Ba₂Au₃ZnSb₄ [P-4m2] by r2SCAN+rVV10 → number of electrons in occupied 5p states per Ba atom 6.0, centre of gravity of the occupied Ba 5p states with respect to the Fermi energy -14.07 eV, number of electrons in occupied 5d states per Au atom 9.7, centre of gravity of the occupied Au 5d states with respect to the Fermi energy -5.01 eV, number of electrons in occupied 3d states per Zn atom 10, centre of gravity of the occupied Zn 3d states with respect to the Fermi energy -7.75 eV
C₆H₁₆O₄SSn [P-1] by r2SCAN+rVV10 → number of electrons in occupied 2p states per C atom 3.3, band center ε_2p − E_VBM of occupied C states -3.72 eV, number of electrons in occupied 2p states per O atom 4.9, band center ε_2p − E_VBM of occupied O states -2.83 eV, number of electrons in occupied 3p states per S atom 1.5, band center ε_3p − E_VBM of occupied S states -6.19 eV
Mn2Fe(PO4)3 [C2/c] by r2SCAN+U → number of electrons in occupied 3d states per Mn atom 4.9, band center ε_3d − E_VBM of occupied Mn states -3.83 eV, number of electrons in occupied 3d states per Fe atom 5.6, band center ε_3d − E_VBM of occupied Fe states -7.31 eV, number of electrons in occupied 3p states per P atom 1.0, band center ε_3p − E_VBM of occupied P states -6.01 eV
ThB₄ [P4/mbm] by r2SCAN meta-GGA → number of electrons in occupied 6d states per Th atom 2.3, centre of gravity of the occupied Th 6d states with respect to the Fermi energy -4.36 eV, number of electrons in occupied 5f states per Th atom 0.7, centre of gravity of the occupied Th 5f states with respect to the Fermi energy -2.38 eV, number of electrons in occupied 2p states per B atom 2.3, centre of gravity of the occupied B 2p states with respect to the Fermi energy -5.26 eV
K₂CoSe₂ [Ibam] by r2SCAN+rVV10 → number of electrons in occupied 3p states per K atom 6.0, band center ε_3p − E_VBM of occupied K states -14.03 eV, number of electrons in occupied 3d states per Co atom 7.5, band center ε_3d − E_VBM of occupied Co states -2.23 eV, number of electrons in occupied 4p states per Se atom 5.2, band center ε_4p − E_VBM of occupied Se states -2.18 eV
NbVNiIr [Pmmm] by r2SCAN meta-GGA → number of electrons in occupied 4d states per Nb atom 4.4, centre of gravity of the occupied Nb 4d states with respect to the Fermi energy -2.87 eV, number of electrons in occupied 3d states per V atom 3.9, centre of gravity of the occupied V 3d states with respect to the Fermi energy -1.89 eV, number of electrons in occupied 3d states per Ni atom 8.8, centre of gravity of the occupied Ni 3d states with respect to the Fermi energy -2.18 eV
YAuGeTe3 [Cmcm] by r2SCAN+rVV10 → number of electrons in occupied 5s states per Te atom 1.8, centre of gravity of the occupied Te 5s states with respect to the Fermi energy -11.50 eV, number of electrons in occupied 5p states per Te atom 4.4, centre of gravity of the occupied Te 5p states with respect to the Fermi energy -2.95 eV
Pd₄Cu₅ [Immm] by r2SCAN meta-GGA → number of electrons in occupied 4d states per Pd atom 9.4, centre of gravity of the occupied Pd 4d states with respect to the Fermi energy -2.64 eV, number of electrons in occupied 3d states per Cu atom 9.8, centre of gravity of the occupied Cu 3d states with respect to the Fermi energy -2.37 eV
La₂MnSb₄ [P-4m2] by r2SCAN+rVV10 → number of electrons in occupied 5d states per La atom 2.2, number of electrons in occupied 4f states per La atom 0.2, centre of gravity of the occupied La 4f states with respect to the Fermi energy -1.51 eV, number of electrons in occupied 3d states per Mn atom 5.4, centre of gravity of the occupied Mn 3d states with respect to the Fermi energy -3.68 eV, number of electrons in occupied 5s states per Sb atom 1.6
ordered Sr₀.₅Ca₀.₅SnS₂ [P2/m] by r2SCAN+rVV10 → number of electrons in occupied 5s states per Sn atom 1.9, band center ε_5s − E_VBM of occupied Sn states -5.51 eV, number of electrons in occupied 5p states per Sn atom 1.6, number of electrons in occupied 3p states per S atom 5.0, band center ε_3p − E_VBM of occupied S states -2.88 eV
TlCuMnTe₂Se [P2₁/m] by r2SCAN+rVV10 → number of electrons in occupied 6s states per Tl atom 1.9, centre of gravity of the occupied Tl 6s states with respect to the Fermi energy -5.08 eV, number of electrons in occupied 6p states per Tl atom 1.1, number of electrons in occupied 3d states per Cu atom 9.8, centre of gravity of the occupied Cu 3d states with respect to the Fermi energy -2.69 eV, number of electrons in occupied 3d states per Mn atom 5.4
Cs₂BiGaBr₆ [I4/m] by r2SCAN+rVV10 → number of electrons in occupied 5p states per Cs atom 6.0, band center ε_5p − E_VBM of occupied Cs states -9.04 eV, number of electrons in occupied 6s states per Bi atom 2.0, band center ε_6s − E_VBM of occupied Bi states -11.27 eV, number of electrons in occupied 6p states per Bi atom 2.1, number of electrons in occupied 4s states per Ga atom 1.8